DFT results

Crystal; Symmetry; System; Method; Remark; Result
In6TeO12; R-3; N on O's site, site 18f at 0.03 0.18 0.88; r2SCAN with HSE06 band edges; -; "trap level E_t − E_v (0/1+) 1.24 eV; trap depth E_c − E_t (0/1+) 1.63 eV; trap level E_t − E_v (1−/0) 2.08 eV; trap depth E_c − E_t (1−/0) 0.79 eV"
monoclinic HfO2; -; F-Nb pair (F(i)–Nb(Hf)); DFT (r2SCAN); "Nb_Hf–F_i can rearrange into a lower defect; the host may rearrange around F_i(0); F_i can rearrange into a lower defect"; binding energy E_b ((Nb(Hf)-F(i))¹⁺ from Nb(Hf)¹⁺ + F(i)⁰, > 0 is attractive) 0.08 eV
geikielite (MgTiO3); #148; N on the O site (N(O)); r2SCAN with HSE06 band edges; -; "trap level E_t − E_v (1−/0) 2.29 eV; trap depth E_c − E_t (1−/0) 3.02 eV"
(010)-oriented FeVMoO7 surface; #2; outermost layer O, subsurface FeO4; r2SCAN+U; -; "energy of occupied surface states above the valence band maximum 0.18 eV; direction-averaged surface stress (tensile positive) 1.1 N/m"